## otherwise hydrogen-terminated Si(111) surface, band of the Si-Si stretch of SiH bonded to two Cl and Si (mixed with the symmetric Si-Cl stretch of Cl bonded to Si; motion of the slab's own bonds; one mode per cell) at the reacting site after the step SiH2Cl2(g) → SiHCl2* + H* (at two neighbouring top atoms (bare Si and bare Si)), simulation cell of 1.2 nm²
r2SCAN+rVV10 results
remark: the product may have lower forms; less sure, as it couples to atoms that were held
share of the assigned vibration in the band: 42 %

## gas-phase ligand exchange between MoOF4 and BCl3 to form MoOClF3 and BCl2F
PW6B95-D3(BJ)//ωB97X-D3(BJ) results
remark: not checked against measurements
TS enthalpy at 298 K relative to separated reactants (singlet pathway, step 1 of 2): 6.2 kJ mol⁻¹

## H2O2 on Cp-precovered Rh(111) (1.9 Cp/nm²), A = 1.57 nm²
RPBE//rev-vdW-DF2 results
remark: the same calculation in rev-vdW-DF2 missed its lab check on clean surfaces
binding energy to the surface (negative if bound): -0.04 eV

## N-substituted BaTiO3 perovskite (2 N replacing O, 1 O vacancy, 8-f.u. cell), stress-free P1 structure, lowest-energy arrangement identified
HSE06 on r2SCAN+rVV10 geometries results
remark: not checked against measurements
calculated energy band gap: 2.96 eV

## gas-phase dissociative ionization e⁻ + CrO2Et2 → Cr(O)Et2⁺ (rearranged) + O + 2 e⁻
r2SCAN-D4//ωB97X-D3(BJ) results
remark: not checked against measurements; the double hybrid and the other functionals disagree
thermochemical onset at 0 K: 12.81 eV

## theta-Al2O3 (space group C2/m), Hf on Al's site, charge 0, spin 1/2, on the Al site with 6 O at a mean 1.93 Å, about Cs symmetry, nucleus: Al with 6 O at 1.84 to 2.00 Å, 4.39 Å from the atom with the most spin
PBEsol on HSE06 geometries results
spin-up minus spin-down electron count in the atom's Voronoi cell: 0.009 electrons

## Zn_Al at the Σ3 (112)[1-10] STGB in CsCl-type RhAl, area per solute atom of 0.87 nm²
PBEsol results
remark: not checked against measurements
E_seg,min (from a substitutional site in bulk RhAl, negative if bound): -0.02 eV

## reaction Si2H6* → 2 SiH3* on Co/Si-terminated CoSi(100) precovered with 8.5 Cl per nm², A = 1.17 nm²
RPBE//rev-vdW-DF2 results
remark: not checked against measurements; the surface itself rearranges; it may split as it lands
ΔE_rxn (species adsorbed separately): 1.76 eV